DFT results

| Compound | Space group | Case | Functional | Result | lab value |
|---|---|---|---|---|---|
| ZnGa2O4 | Pbam | - | r2SCAN, averaged at 300 K | mean hole mass 1.495 mₑ | - |
| SrMn2Sb2 | P-3m1, no. 164 | - | r2SCAN+rVV10 | density 5.27 g/cm³; energy above competing phases -51 meV/atom; cohesive energy 3.55 eV/atom | - |
| K3Na(SO4)2 (tripotassium sodium disulfate) | P-3m1, no. 164 | - | HSE06 | electronic permittivity 2.19; lowest optical vibration at Γ 43 cm⁻¹; highest vibration at Γ, with the longitudinal shift 1267 cm⁻¹ | - |
| TeO2 | P-421m | - | PBEsol | hole mass in the heaviest direction 4.05 mₑ; density-of-states mass of the holes 2.55 mₑ; holes' distance to the next band at their edge 1.13 eV; holes' least distance to the next band, among the states near their edge 0.63 eV | - |
| Hg3SbO2F6 | R-3m, no. 166 | - | r2SCAN+rVV10 | width of the clear window above the lowest plasmon 2.25 eV; width of the hyperbolic range of photon energy 0.73 eV; chroma C* 14; lightness L* 22; redness a* 8; yellowness b* -11 | - |
| Cs2InCl4 | C2/m, no. 12 | - | r2SCAN+rVV10 | change of the mean refractive index with pressure 87.01 10⁻³ per GPa; largest acousto-optic figure of merit for longitudinal sound 691.4 10⁻¹⁵ s³/kg; largest Brillouin figure n⁷p²/ρv 6456 10⁻⁹ m² s/kg | - |
| LaAl2C2 | P-3m1 | - | r²SCAN | volume 14 Å³/atom | - |
| 6H-plumbous iodide | - | - | r2SCAN+rVV10 | computed band gap 2.6 eV | PbI2 (P-3m1): band gap = 2.34 eV (298 K) |
| ScIrAs | Pnma, no. 62 | - | r²SCAN | magnetic moment 0.0 μB/atom | - |
| antifluorite Na2S | Fm-3m | - | a symmetry test for piezoelectricity | largest piezoelectric shear coefficient 0.0 pC/N | - |
| KNa2Cu3P2 | R-3m, no. 166 | temperature: 300, doping: 20 | a relaxation time of 10 fs in r2SCAN | peak power factor with electrons at 300 K for 10 fs 19.1 μW/(cm K²); peak power factor with holes at 300 K for 10 fs 6.9 μW/(cm K²) | - |
| LaCd2SbO6 | R3, no. 146 | - | HSE06 | computed least direct gap 3.51 eV; density 6.87 g/cm³ | - |
| LaAgSb2 | P4/nmm, no. 129 | - | r2SCAN+rVV10 | lowest plasma frequency of any direction 1.03 eV; highest plasma frequency of any direction 5.30 eV; root-mean-square Fermi velocity 9.67 10⁵ m/s; resistivity times mean free path 27.6 10⁻¹⁶ Ω m²; resistivity times mean free path, along the best axis 18.9 10⁻¹⁶ Ω m²; resistivity times mean free path, along the worst axis 374.3 10⁻¹⁶ Ω m² | - |
| α-titanium nitride bromide | Pmmn, no. 59 | - | r2SCAN+rVV10 | density-of-states mass of the electrons 1.27 mₑ; electron mass in the lightest direction 0.23 mₑ; electrons' distance to the next band at their edge 1.37 eV; density-of-states mass of the holes 1.16 mₑ; hole mass in the lightest direction 0.21 mₑ; holes' distance to the next band at their edge 0.21 eV | - |
| BiPdI | P213, no. 198 | - | r²SCAN | formation energy -0.1 eV/atom | - |
| CaPbTi2O6 | Amm2 | - | r2SCAN+rVV10 | density 5.88 g/cm³; energy above competing phases 19 meV/atom; cohesive energy 6.26 eV/atom | - |